formula & space group & system & functional & result \\
\hline
Mn$_{2}$RuSn & F$\bar{4}$3m, no. 216 & - & PBEsol+DMFT & maximum PM-phase persistent d-shell moment 3.264 μB; instantaneous d-shell moment (maximum over sites) 3.484 μB \\
MnIr3 & I4/mmm & neutral Ir vacancy (site 2 of 2), 32-atom cell & PBEsol+DMFT & maximum PM-phase persistent d-shell moment 2.989 μB; instantaneous d-shell moment (maximum over sites) 3.320 μB \\
CaCu3O4 & Pm-3n & neutral O vacancy, 32-atom cell & PBEsol+DMFT & maximum PM-phase persistent d-shell moment 0.790 μB; instantaneous d-shell moment (maximum over sites) 0.935 μB \\
Mn$_{4}$GaC$_{2}$As (11$\bar{2}$0) & P$\bar{6}$m2, no. 187 & slab thickness = 7.3 Å & PBEsol+DMFT & maximum PM-phase persistent d-shell moment 2.355 μB; instantaneous d-shell moment (maximum over sites) 2.844 μB \\
MnGaGe & P4/nmm & Pb substituting for Ge, 12.5% Pb & PBEsol+DMFT & maximum PM-phase persistent d-shell moment 2.752 μB; instantaneous d-shell moment (maximum over sites) 3.125 μB \\
Mo$_{3}$VS$_{3}$Se$_{5}$ & P3m1, no. 156 & Al$_{\mathrm{Mo}}$ defect (site 1 of 3), 1 in every 9 substituted & PBEsol+DMFT & maximum PM-phase persistent d-shell moment 0.573 μB; instantaneous d-shell moment (maximum over sites) 1.840 μB \\
CrAl$_{2}$ & - & thin film exposing the (001) face, with a thickness of about 12 Å & PBEsol+DMFT & maximum PM-phase persistent d-shell moment 3.305 μB; instantaneous d-shell moment (maximum over sites) 3.570 μB \\
Pt$_{2}$NiGa & P4/mmm, no. 123 & - & PBEsol+DMFT & maximum PM-phase persistent d-shell moment 0.328 μB; instantaneous d-shell moment (maximum over sites) 1.042 μB \\
MoIr2Co & I4/mmm & neutral Ir-on-Mo antisite, 32-atom cell & PBEsol+DMFT & maximum PM-phase persistent d-shell moment 0.624 μB; instantaneous d-shell moment (maximum over sites) 1.754 μB \\
CoCu (10$\bar{1}$1) & R$\bar{3}$m, no. 166 & slab thickness = 6.4 Å & PBEsol+DMFT & maximum PM-phase persistent d-shell moment 1.012 μB; instantaneous d-shell moment (maximum over sites) 1.675 μB; quasiparticle mass enhancement 2.568 \\
YMn2Ga4(101) surface & I4/mmm, no. 139 & 12.1 Å thick film & PBEsol+DMFT & maximum PM-phase persistent d-shell moment 3.744 μB; instantaneous d-shell moment (maximum over sites) 3.856 μB \\
IrNiSi & P4/nmm, no. 129 & Si$_{\mathrm{Ni}}^{0}$ defect, 24 atoms/cell & PBEsol+DMFT & maximum PM-phase persistent d-shell moment 0.110 μB; instantaneous d-shell moment (maximum over sites) 0.969 μB \\